molybdenum(III) oxide (Mo₂O₃) (Pbcn) was studied in DFT-r2SCAN, where its incompressibility equals 280 GPa. Within DFT-r2SCAN, YVNi (P-4m2) is found to have a net spin moment of 0.00 μB per atom. Measurements on CuAl (η2, C2/m) find a formation enthalpy of -39.9 kJ/mol. CuAl (C2/m) was studied in DFT-r2SCAN, where its E_f equals -0.12 eV/atom. Mn3HTe2Br (P2221) was studied in DFT-HSE06, where its average altermagnetic spin splitting (HSE06) equals 0.389 eV. CoGaSn₂Sb₃ (Cm) was studied in r²SCAN+rVV10, where its E_f equals -0.01 eV/atom. Cs₂NaEuF₆ (Fm-3m) was studied in r²SCAN+rVV10 (remark: the magnetic order is undecided), where its net spin moment equals 0.60 μB per atom. Within r²SCAN+U, copper manganite (CuMn₂O₄) (P2₁/c) is found to have a rigidity modulus of 64 GPa and a tensile modulus of 167 GPa. Within r²SCAN+rVV10, Co₃TiS₅ (P-6m2) is found to have a V/N of 17.2 Å³ per atom. titanium dioxide (TiO₂) (P-3m1) was studied in r²SCAN+rVV10, where its net spin moment equals 0.00 μB per atom. Within r²SCAN+rVV10, PtHfTeSe6 (P-31c) is found to have a V/N of 25.2 Å³ per atom. Within DFT-r2SCAN, BaSnNbN3 (Cc) is found to have a V/N of 22.4 Å³ per atom. Mg₂AlCr₂F₁₅ (P1) was studied in r²SCAN+U (remark: the magnetic order is undecided), where its largest atom-resolved magnetic moment equals 1.61 μ_B, its saturation magnetization equals 0.18 T and its lowest energy among non-FM spin configurations, referenced to FM equals 0.0 meV per magnetic atom.